DFT results

| Formula | Symmetry | Case | Theory | Result |
|---|---|---|---|---|
| Ga3In2Bi5 | I-4m2 | +1.6% biaxial strain in the (100) plane | HSE06 | D(E) averaged from about 0.2 eV below to about 0.2 eV above EF 0.051 states/eV per atom; elastic strain energy 4.143 meV per atom; average of the two in-plane principal stresses (tension taken as positive) 1.175 GPa |
| La2AgAl7 | P-4m2, tetragonal | - | PBEsol | D(E) averaged from about 0.2 eV below to about 0.2 eV above EF 0.306 states/eV per atom; shear modulus (VRH average) 38.09 GPa; Young's modulus (Voigt–Reuss–Hill average) 98.22 GPa; C11 117.0 GPa; C12 46.11 GPa; C13 61.05 GPa |
| NiAuAg2 | R3m | - | r²SCAN | D(E) averaged from about 0.2 eV below to about 0.2 eV above EF 0.608 states/eV per atom; average Fermi velocity 4.943 10⁵ m/s; spin polarisation in the vicinity of the Fermi level -55.70 %; maximum spin magnetic moment on a single atom 0.878 Bohr magnetons |
| Sr2YScNi4Zn2 | C222, orthorhombic | lattice parameters set to Sr2YScPt4Zn2 values | OFR2 | D(E) averaged from about 0.2 eV below to about 0.2 eV above EF 0.655 states/eV per atom |